Calculated properties

According to PBEsol ΔSCF on r2SCAN+rVV10 geometries, a surface O atom (bonded to 2 Hf, and to B of the adsorbate; 0.2 Å below the adsorbate-free surface's top heavy atom) beside reacted B2H6 (rearranged) on hydroxylated m-HfO2(001) slab with 7.6 bridge-bonded OH per nm² of surface (coverage = 0.95/nm2) (remark: its lab check passed, but had no case like this; other products may be lower) has an EB(O 1s) (adsorbate-free surface E_vac = 0, calibrated to one experimental line) of 536.22 eV and a XPS chemical shift of O 1s from the substrate component of 0.81 eV. According to PBEsol ΔSCF on r2SCAN+rVV10 geometries, an O atom (in C3H7O2V; bonded to V) of the adsorbed product of the step O-H* + O-VO(OiPr)2* → (O)2VO(OiPr)* + iPrOH (earlier: VO(OiPr)3 binds at O-H and loses OiPr as iPrOH) on a-SiO2 (4.1 OH/nm²) (coverage = 0.69/nm2) (remark: its lab check passed, but had no case like this; one small patch, and a learned potential made the glass; the surface is metastable, as it has a lower form; the product may have lower forms) has an EB(O 1s) (adsorbate-free surface E_vac = 0, calibrated to one experimental line) of 537.28 eV and a XPS chemical shift of O 1s from the substrate component of -0.88 eV. According to r2SCAN ΔSCF on r2SCAN+rVV10 geometries, a surface O atom (bonded to H and 2 La; accepting an H bond from O; 0.1 Å below the adsorbate-free surface's top heavy atom) beside reacted SiH2I2 (split into H2ISi (on O) and I (on La)) on La2O3(0001) (hexagonal, hydroxylated, 10.0 OH/nm²) (coverage = 0.83/nm2) (remark: its lab check passed, but had no case like this; one of several forms of this termination; the surface is metastable, as it has a lower form; other products may be lower; a little less sure, as it converged slowly) has an EB(O 1s) (adsorbate-free surface E_vac = 0, calibrated to one experimental line) of 534.44 eV. At the HSE06 ΔSCF on r2SCAN+rVV10 geometries level, a surface O atom (bonded to 3 Al, and to Ti of the adsorbate; 0.1 Å below the adsorbate-free surface's top heavy atom; O-Al 1.83 to 2.07 Å, O-adsorbate Ti 1.97 Å; one of 2 alike) beside intact adsorbed TiBr4 on bare (0001) surface of α-Al2O3 (coverage = 0.73/nm2) (remark: its lab check passed, but had no case like this; partly dissociated, with a bond stretched by over 18%) shows an EB(O 1s) (adsorbate-free surface E_vac = 0, calibrated to one experimental line) of 536.30 eV and a XPS chemical shift of O 1s from the substrate component of 1.07 eV. According to HSE06 ΔSCF on r2SCAN+rVV10 geometries, a surface O atom (bonded to H and 2 Zn; donating an H bond to O; 0.2 Å above the adsorbate-free surface's top heavy atom; one of 2 alike) beside intact adsorbed N2H4 on hydroxylated wurtzite ZnO(0001) (5.6 bridging OH/nm²) (coverage = 0.92/nm2) (remark: the slab has an unscreened polarization field; the slab's own field lowers the top's lines by roughly 0.2 eV against the substrate's; a bond of the surface opens) has an EB(O 1s) (adsorbate-free surface E_vac = 0, calibrated to one experimental line) of 533.96 eV and a XPS chemical shift of O 1s from the substrate component of 0.85 eV. According to HSE06 ΔSCF on r2SCAN+rVV10 geometries, an O atom (in C6H17HfN2O; bonded to H and Hf, and to Zr of the surface) of the adsorbed product of the step O-Hf(NEtMe)3* + H2O → O-Hf(NEtMe)2(OH)* + HNEtMe (earlier: Hf(NEtMe)4 binds at O-H and loses NEtMe as HNEtMe) on hydroxylated m-ZrO2(-111) slab with 4.5 bridge-bonded OH per nm² of surface (coverage = 0.75/nm2) (remark: its lab check passed, but had no case like this; the product may have lower forms) has an EB(O 1s) (adsorbate-free surface E_vac = 0, calibrated to one experimental line) of 536.79 eV and a XPS chemical shift of O 1s from the substrate component of 2.15 eV.